Simulation summary

formula & space group & case & method & remark & theoretical Eg [eV] & lab value \\
\hline
KAgO2 & C2/c & - & HSE06 hybrid DFT & - & 2.96 & - \\
AcAs4CsKLaLi4 & Cm & - & HSE06 hybrid DFT & - & 1.60 & - \\
Ca-Sn compound CaSn2 & P-3m1 & - & DFT (PBEsol) & - & 0.00 & - \\
BrClLuS2Sc & Pmm2 & - & r2SCAN+D3(BJ) & - & 2.45 & - \\
BeZnGe2As4 & I-4 & - & MS2 & - & 0.96 & - \\
Mg-Ta-Zr compound MgTa2Zr & P4mm & at the lattice parameters of MgHf2Zr & WC & - & 0.00 & - \\
Ti-Ni-Au compound Ti2NiAu & P4mm & under biaxial strain of -2.4% in the (100) plane & HSE06 hybrid DFT & - & 0.00 & - \\
NbRu2Mo5 & I4/mmm & - & HISS & - & 0.00 & - \\
CaZrO3 & R3c & - & r2SCANh & - & 5.91 & - \\
GeSi5 & C2/m & - & r2SCAN meta-GGA & - & 0.74 & - \\
PtPd2Al & Fmmm & - & HISS & - & 0.00 & - \\
Hf-Au-Ga compound HfAuGa & P-6m2 & - & HSE06 hybrid DFT & doubtful: it relaxed to a cell whose proportions differ from the given one's by over 8% & 0.00 & - \\
zinc silicon nitride & R3m & applied [1-100]–[0001] shear of +4.5% & MS2 & - & 0.85 & - \\
K2MgTiTe4 (potassium magnesium titanium telluride) & I-42m & - & vdW-DF2 & - & 1.08 & - \\
LiNSeSr2 & P4/mmm & at the lattice parameters of LiSr2NTe & r2SCAN-L & - & 0.44 & - \\
RbAgPo & P4/nmm & - & M06-SX & - & 0.74 & - \\
Ta-Pd-Au-Al compound Ta2PdAuAl2 & C2/m & - & HSE06 hybrid DFT & - & 0.00 & - \\
Sc2TiO (scandium titanium oxide) & Cmmm & - & HSE06 hybrid DFT & - & 0.00 & - \\
chalcopyrite zinc tin phosphide & - & under biaxial strain of +2% in the (001) plane & DFT-LDA & - & 0.49 & unstrained ZnSnP2 (chalcopyrite, I-42d): band gap 1.45 eV \\
orthorhombic potassium niobium oxide & - & under biaxial strain of +0.8% in the (010) plane & HSE06 hybrid DFT & - & 3.43 & - \\
MgCdTe2 & R3m & -2% uniaxial strain along [0001] & DFT (PBEsol) & - & 1.22 & - \\
ordered Hg0.375Zn0.625S0.625Se0.375 & P3m1 & under biaxial strain of +1.2% in the (0001) plane & HSE06 hybrid DFT & - & 0.83 & - \\
ScGaF6 (scandium gallium fluoride) & Fm-3m & at the lattice parameters of ScAlF6 & r2SCAN meta-GGA & - & 7.98 & - \\
Ta-Al compound Ta2Al & Fmmm & at the lattice parameters of Mo2Al & r2SCAN meta-GGA & - & 0.00 & unstrained Ta2Al (P42/mnm): band gap 0 eV (metallic, no gap) \\